First-principles data

orthorhombic AgAl [Pmmn] (+2.4% biaxial strain parallel to (010)) was studied in GGA-PBE, where its frequency of the lowest Γ-point optical mode (negative values denote imaginary frequencies) equals 93.12 cm^-1.
trigonal AlAsInSb [P3m1] was studied in LDA, where its frequency of the lowest Γ-point optical mode (negative values denote imaginary frequencies) equals 38.15 cm^-1.
Within MACE-MPA-0 (machine-learned potential), orthorhombic Hf2O6PbSr [Pmm2] is found to have a frequency of the lowest Γ-point optical mode (negative values denote imaginary frequencies) of 38.19 cm^-1.
Within MACE-MPA-0 (machine-learned potential), orthorhombic Al12Mo2NbTa [Pmmm] is found to have a frequency of the lowest Γ-point optical mode (negative values denote imaginary frequencies) of 127.3 cm^-1.
NbZrC2 [P4/mmm] was studied in GGA-PBEsol, where its frequency of the lowest Γ-point optical mode (negative values denote imaginary frequencies) equals 221.3 cm^-1.
Within PET-OMat-S+D3(BJ) (machine-learned potential), monoclinic Al8S3Se3Te2 [Cm] is found to have a frequency of the lowest Γ-point optical mode (negative values denote imaginary frequencies) of 22.55 cm^-1.
Within PET-MAD-S 1.6 (machine-learned potential), rhombohedral Au4Li [R-3m] is found to have a frequency of the lowest Γ-point optical mode (negative values denote imaginary frequencies) of 24.94 cm^-1.
Within GGA-PBEsol, rutile tin dioxide [P4_2/mnm] (under an applied pressure of 8 GPa) is found to have a frequency of the lowest Γ-point optical mode (negative values denote imaginary frequencies) of 58.77 cm^-1.
Within GGA-PBE, rhombohedral germanium telluride is found to have a frequency of the lowest Γ-point optical mode (negative values denote imaginary frequencies) of 92.73 cm^-1.
Within PET-OMat-S (machine-learned potential), orthorhombic Hf3N8Ta5 [Pmm2] is found to have a frequency of the lowest Γ-point optical mode (negative values denote imaginary frequencies) of 84.19 cm^-1.
hexagonal cadmium sulfide [P6_3mc] (using the CdSe cell parameters) was studied in PET-MAD-S 1.6 (machine-learned potential), where its frequency of the lowest Γ-point optical mode (negative values denote imaginary frequencies) equals 53.42 cm^-1.
Within PET-OMat-S (machine-learned potential), ScAlAs2 [P3m1] is found to have a frequency of the lowest Γ-point optical mode (negative values denote imaginary frequencies) of 45.71 cm^-1.
Sn2GeSe6 [P-31m] (+1.2% biaxial strain in the (0001) plane) was studied in MACE-MPA-0+D3(BJ) (machine-learned potential), where its frequency of the lowest Γ-point optical mode (negative values denote imaginary frequencies) equals 44.45 cm^-1.
tetragonal sodium orthovanadate [I-42m] was studied in GGA-PBEsol, where its frequency of the lowest Γ-point optical mode (negative values denote imaginary frequencies) equals 131.9 cm^-1, its average electronic part of the relative permittivity equals 2.679, its polarization-averaged long-wavelength refractive index equals 1.637 and its birefringence Δn (ne − no) equals -0.003.
Within MACE-MPA-0 (machine-learned potential), tetragonal CO4Pb [I4_1md] is found to have a frequency of the lowest Γ-point optical mode (negative values denote imaginary frequencies) of -80.46 cm^-1.
Within PET-OMat-S (machine-learned potential), Fe3Ni5Zn2 [P4/mmm] is found to have a frequency of the lowest Γ-point optical mode (negative values denote imaginary frequencies) of 65.59 cm^-1.
Bi2RuLaO6 [R3] was studied in MACE-MPA-0 (machine-learned potential), where its frequency of the lowest Γ-point optical mode (negative values denote imaginary frequencies) equals 63.67 cm^-1.
Within SevenNet-0 (machine-learned potential), orthorhombic MgO6PbZr2 [Pmm2] is found to have a frequency of the lowest Γ-point optical mode (negative values denote imaginary frequencies) of -163.5 cm^-1.
fluorite-type Al2Cu (-3% biaxial strain parallel to (001)) was studied in EAM (force field), where its frequency of the lowest Γ-point optical mode (negative values denote imaginary frequencies) equals 318.4 cm^-1.
Within r2SCAN+D3(BJ)-ATM, rhombohedral InO3Sc [R3c] is found to have a frequency of the lowest Γ-point optical mode (negative values denote imaginary frequencies) of 146.6 cm^-1.
Within PET-OMat-S (machine-learned potential), tetragonal Pb4SSe3 [P4/mmm] (-4.5% uniaxial deformation along [001], cell otherwise fixed) is found to have a frequency of the lowest Γ-point optical mode (negative values denote imaginary frequencies) of -31.37 cm^-1.
Within r²SCAN, W2MoSi6 [C2/m] (+0.5% biaxial strain in the (010) plane) is found to have a frequency of the lowest Γ-point optical mode (negative values denote imaginary frequencies) of 130.5 cm^-1.
Within PET-OMat-S (machine-learned potential), tetragonal Hf3N5Zr2 [I4/mmm] is found to have a frequency of the lowest Γ-point optical mode (negative values denote imaginary frequencies) of 86.34 cm^-1.
cubic silver niobate was studied in revPBE, where its frequency of the lowest Γ-point optical mode (negative values denote imaginary frequencies) equals -233.4 cm^-1.